We ran PBEsol on SnSe2 (Pa-3) (remark: doubtful) and found that its electronic density of states near the Fermi level (within about 0.4 eV) is 0.447 states/eV per atom.
We ran PBEsol on Sn4Ge (I4/m) (remark: doubtful: a reported test of magnetic order or of stability may not show what is said of it) and found that its electronic density of states near the Fermi level (within about 0.4 eV) is 0.563 states/eV per atom and its ω_max(Γ) of the simulation cell is 117.0 cm^-1.
We ran HISS on cubic Ti3Pd intermetallic (No. 223) and found that its electronic density of states near the Fermi level (within about 0.4 eV) is 0.805 states/eV per atom and its ω_max(Γ) of the simulation cell is 293.5 cm^-1.
When SrPt4Ag (F-43m) is calculated with WC, the electronic density of states near the Fermi level (within about 0.4 eV) is 0.574 states/eV per atom.